Computed values

TaV2C (P4/nmm) / r2SCAN / magnetic moment per atom 0.0 μ_B/atom
MgCd4Se5 (I-4) / r2SCAN+rVV10 / ΔHf -0.9 eV per atom
K5AgI4 (I4/mmm) / derived from our DFT code (HSE06) and from r2SCAN's bands fitted to HSE06's (with spin-orbit coupling) / calculated Eg^SOC 2.07 eV
molybdenum antimonide (Mo3Sb7) (Im-3m) / r2SCAN / magnetic moment per atom 0.0 μ_B/atom
Mg5Se4S (Immm), temperature: 300, mass of: Se, mass: 32.1 / Boltzmann equation in r2SCAN, with Se's mass set to 32.1 / share of κ_lat due to interband phonon tunnelling at 300 K (r2SCAN, Boltzmann equation, mass substitution on one element) 11.13 % / relative weight of four-phonon processes in the scattering of heat-conducting phonons at 300 K after changing the mass of one atomic species (r2SCAN Boltzmann transport) 19.0 % / mean free path above which phonons carry half of the heat at 300 K (Boltzmann transport equation, r²SCAN, altered mass for one element) 29.4 nm / lattice thermal conductivity along the a axis at 300 K from the Boltzmann transport equation in r2SCAN with the atomic mass of one element changed 7.45 W m-1 K-1 / b-axis lattice thermal conductivity at 300 K (BTE, r2SCAN) with the atomic mass of one element changed 7.44 W m-1 K-1 / κph ∥ c (300 K, phonon BTE, DFT-r2SCAN, modified mass for one element) 7.09 W m-1 K-1
iron(III) tantalate (FeTaO4) (P2/c), temperature: 300 / r2SCAN (remark: without scattering by spins) / lattice thermal conductivity along the most conductive direction at 300 K (r2SCAN) 9.52 W m-1 K-1 / r2SCAN-BTE orientationally averaged lattice thermal conductivity at 300 K in the isotopically pure limit 7.89 W m-1 K-1 / κph,a (300 K, r2SCAN BTE) 8.66 W m-1 K-1 / component of the lattice thermal conductivity tensor along b at 300 K (DFT-r2SCAN, BTE) 5.53 W m-1 K-1 / phonon thermal conductivity along the c axis at 300 K from r2SCAN Boltzmann transport calculations 9.46 W m-1 K-1
La3CuO6 (P2/m) / phonons at Γ and the response to a field (r2SCAN+U) / static dielectric constant used in AMSET 18.4 / effective energy of the polar optical phonons 50 meV
CuSn2Sb3 (Cc) / r2SCAN, harmonic / square root of the one-axis MSD of tin atoms at 298 K calculated with the r²SCAN functional 0.1151 Å
Pb3SnO8 (Immm), (001)-oriented surface / r2SCAN / VBM depth below vacuum 7.4 eV
AgCuGa2Te2S2 (C2) / r2SCAN+rVV10 / modulus of elasticity in shear 23 GPa / Young's modulus E 61 GPa
TiSn3O8 (Immm) / r2SCAN / me* 1.37 m_0
PrPd2Sn4 (Cmcm), (310)-oriented surface / r2SCAN+rVV10 / specific surface energy 1.1 J/m²
Mg2SnGeN4 (Pmn21), temperature: 300, grain: 20, mass of: Ge, mass: 24.3 / Boltzmann equation in the hybrid HSE06, with Ge's mass set to 24.3 / κC/(κP + κC) at T = 300 K (phonon BTE, HSE06, mass substitution on one element) 0.33 % / HSE06-BTE ratio of four-phonon to total scattering for heat-conducting modes at T = 300 K, with the mass of one atomic species altered 2.0 % / phonon mean free path at 50% cumulative lattice thermal conductivity at 300 K (BTE, HSE06, one element's mass changed) 478.6 nm / a-axis lattice thermal conductivity at 300 K (BTE, HSE06, atomic mass of one element modified) 55.04 W m-1 K-1 / b-axis lattice thermal conductivity κ_lat at 300 K with mass substitution on one element (HSE06, phonon BTE) 41.94 W m-1 K-1 / HSE06 phonon thermal conductivity in the c direction at 300 K from the Boltzmann transport equation with the mass of one atomic species changed 51.66 W m-1 K-1
Sc2GeSe (I41/amd), temperature: 300, grain: 20 / HSE06 (remark: without scattering by electrons; metallic, and in good metals electrons carry most of the heat; the lattice part leaves out scattering by electrons, so may be too high) / lattice thermal conductivity along the most conductive direction at 300 K from the Boltzmann transport equation with HSE06 25.60 W m-1 K-1 / mean phonon thermal conductivity κph at 300 K for isotopically pure material (Boltzmann transport, HSE06) 24.40 W m-1 K-1 / lattice thermal conductivity along the a axis at 300 K from the Boltzmann transport equation with HSE06 25.60 W m-1 K-1 / κL along b at 300 K (BTE, HSE06) 25.60 W m-1 K-1 / c-axis lattice thermal conductivity at 300 K from the Boltzmann transport equation with HSE06 15.79 W m-1 K-1
InAlO3 (P63/mmc) / PBEsol, with HSE06's band energies / electron weighted mobility μw (mobility × DOS mass^(3/2)) 50 cm² V⁻¹ s⁻¹ / hole mobility weighted by the density-of-states effective mass to the power 3/2 140 cm² V⁻¹ s⁻¹ / ab-plane hole mobility μh for tetragonal, trigonal or hexagonal symmetry 7 cm² V⁻¹ s⁻¹ / μe ∥ c in a uniaxial crystal 280 cm² V⁻¹ s⁻¹ / ambipolar carrier mobility 18.8 cm² V⁻¹ s⁻¹
vacancy-ordered double perovskite cesium hexachlorotellurate / r2SCAN / modulus of elasticity in shear 7 GPa / Young's modulus E 17 GPa
Nb3S4 (P63/m) / G0W0 from r2SCAN / G0W0/r2SCAN relative band narrowing at EF -2 % / width of the occupied bands in r²SCAN-based single-shot GW 7.66 eV / quasiparticle residue ZF at the Fermi surface in G₀W₀ starting from r2SCAN 0.671
Mg2HgCdSe4 (I-42m) / r2SCAN+rVV10 / κL along the highest-κ direction at 300 K (r2SCAN, BTE) 2.23 W m-1 K-1
Er4Ni3Ga (Pmm2) / r2SCAN / line resistivity at 8 nm linewidth and 300 K (square cross-section, r2SCAN with any spin-orbit coupling correction) 43.4 μΩ cm / Drude momentum relaxation time of electrons at 300 K in r2SCAN, with any spin-orbit coupling correction included 10.2 fs / r2SCAN Ziman electron-phonon resistivity at 77 K, SOC-corrected where applicable 9.62 μΩ cm / plasma frequency (r2SCAN, with any SOC correction) 3.18 eV / phonon-limited temperature coefficient of resistivity α (300 K) 0.346 % per K / r2SCAN electrical resistivity anisotropy ratio (max/min, including any SOC correction) 3.31
Ag2HgSiTe2Se2 (C2) / HSE06 / calculated energy band gap 0.8 eV
InAlSb2 (P-4m2) / r2SCAN+rVV10 / modulus of elasticity in shear 27 GPa / Young's modulus E 68 GPa
Ba3MgTa2O9 (P-3m1), gap: own, wavelength: 450, height: 90 / MPB, on r2SCAN with the gap of VASP's r2SCAN / min. pitch of two adjacent waveguides operating at 450 nm 668 nm
Be2Si2AsP3 (C2) / r2SCANh / static dielectric constant κ 10
Ca3Al3N5 (P-1) / HSE06 / calculated energy band gap 3.8 eV
VCr8 (I4/mmm) / r2SCAN / modulus of elasticity in shear 104 GPa / Young's modulus E 242 GPa
rock-salt protactinium monocarbide, wavelength: 555, thickness: 200 / PBEsol / lowest of the three principal plasma energies 6.21 eV / Ep,mid/Ep,max of the three principal plasma energies 1 / reflectance R at λ = 555 nm 39 % / plasmonic figure of merit −ε′/ε″ at 555 nm 0.00 / CIE L* 69.1 / a* (redness/greenness) -1
Hf2Ni2Rh4B (I4/mmm) / r2SCAN, Reuss's bound at 300 K / bulk modulus in the Reuss approximation at T = 300 K from the r2SCAN meta-GGA 222.0 GPa
ZrGe2O6 (P-31m) / strained cells' levels (r2SCAN, without spin-orbit coupling) / deformation potential constant for holes 2.1 eV
α-AlF3 (R-3c) / HSE06 / calculated smallest direct gap 10.52 eV [measured: band gap 11.0 eV (approximate value)]
GeAs4Te7 (P-3m1) / r2SCAN+D4 / modulus of elasticity in shear 25 GPa / Young's modulus E 60 GPa
Sc3Zr3N4 (C2/m) / r2SCAN / incompressibility 161 GPa
Bi4Ga2S9 (P-3c1) / HSE06+D3 / calculated energy band gap 1.1 eV